Calculated properties

LAK on r2SCAN geometries gives a Ga atom (bonded to 4 O; 3.85 Å from the defect) at an O vacancy holding one H (charge +1; as H on metal; the missing O was bonded to 2 In and 1 Ga; nearest metals Ga at 1.8 Å, In at 2.3 Å, In at 2.4 Å, Ga at 3.3 Å and Zn at 3.4 Å) in amorphous InGaZnO4 of low density (4.75 g/cm³) (remark: such values missed their lab check; a learned potential made the glass) a ⁷¹Ga C_Q of 24.2 MHz.